Calculated properties

DFT-PBEsol gives BaZnS2O8 (P-3, trigonal) a formation energy of -1.95 eV/atom.
PET-OMat-S (machine-learned potential) predicts that Zr3WSe8 (R-3m, rhombohedral) (remark: doubtful: it includes the strain energy of another functional's geometry) has a formation energy of -1.03 eV/atom.
MS1 gives Zr3S3Se2Te (P3m1) (remark: doubtful: it includes the strain energy of another functional's geometry) a formation energy of -1.44 eV/atom.
MS1 predicts that MgGa2O4 (R3m) has a formation energy of -2.23 eV/atom.
BEEF-vdW gives MoRuCoAl (Pmmm, orthorhombic) (remark: doubtful: it includes the strain energy of another functional's geometry) a formation energy of -0.18 eV/atom.
DFT-r2SCAN predicts that cadmium metastannate (R-3c, rhombohedral) has a formation energy of -1.64 eV/atom.
MS-PBEl gives BaPdSn2 (Pnma, orthorhombic) (remark: doubtful: it includes the strain energy of another functional's geometry) a formation energy of -0.65 eV/atom.
DFT (LDA) gives NaCdBr3 (R-3) a formation energy of -1.38 eV/atom.
DFT-PBEsol gives Ta2Co5NiAl4 (I4/mmm, tetragonal) a formation energy of -0.49 eV/atom.
vdW-DF2 gives Na2AlBSe4 (I-4, tetragonal) a formation energy of -0.93 eV/atom.
DFT-PBEsol predicts that MgLa2NbO6 (R-3, rhombohedral) has a formation energy of -3.15 eV/atom.
MACE-MPA-0 (machine-learned potential) predicts that Pb4SnS3Se2 (I4/mmm, tetragonal) has a formation energy of -0.52 eV/atom.
DFT-PBEsol gives dicesium plutonium hexachloride (P-3m1, trigonal) a formation energy of -2.01 eV/atom. Experimentally, Cs2PuCl6 (P-3m1) has a formation enthalpy of -466.9 kcal/mol (298 K, solution calorimetry).
DFT-r2SCAN gives SrWF6 (Fm-3m) (started as Fm-3m) a formation energy of -3.06 eV/atom.
DFT-HSE06 predicts that Ga3AlN3P (R3m, rhombohedral) has a formation energy of -0.52 eV/atom.
r²SCAN+SOC predicts that Rh8Al5Ga3 (P1, triclinic) (P1 order with 58% unlike pairs) (remark: doubtful: it includes the strain energy of another functional's geometry) has a formation energy of -0.86 eV/atom.